At the r²SCAN level, Sr2ScGaO5 (Ima2) shows an electron effective mass for density of states calculations of 0.48 m_e, an effective density of states at the conduction band edge at 300 K of 8.3e+18 per cm³, an energy of the next conduction band above the lowest one of 0.94 eV, a hole effective mass mp* of 1.0 m_e, a hole density-of-states effective mass of 2.3 m_e and a valence band effective density of states Nv at 300 K of 8.7e+19 per cm³.
At the r²SCAN level, Ti₃Zn₄ (R3̄, no. 148) shows a main component Vzz of the EFG tensor at Ti of 2.90 ×10²¹ V/m², a η of the EFG at Ti of 0.65, an unsigned quadrupole coupling constant (QCC) of Ti of 17.3 MHz and a highest ν_NQR(Ti) of 3.55 MHz.
At the r2SCAN + SOC level, Sr₂PdRhO₆ (C2/m, no. 12) shows an anisotropy constant K of 1.19 MJ/m³ and an E_MAE of 0.91 meV per magnetic atom.
According to r²SCAN, Sr₂CaO₃ (P3̄m1, no. 164) has an O 2p electron count per atom (filled states) of 5.4 and a centre of gravity of the occupied O 2p states with respect to the top of the valence band of -0.86 eV.